Computed values

According to HSE, a Si dangling bond (backed by two Si and one Ge, a centre of the Pb family) near the interface of SiO2 on Si0.5Ge0.5(001) strained to the silicon lattice (depth in Si0.5Ge0.5 = 0.9 Å, relative to interface 1) (remark: one site in one model) has a M_tot (spin) for charge state +1 of 0.00 μ_B, a shortest bond distance from the Si atom, to a neighboring Si, charge state +1 of 2.275 angstrom and an IAO-based partial atomic charge on Si at total charge +1 of 0.13 e.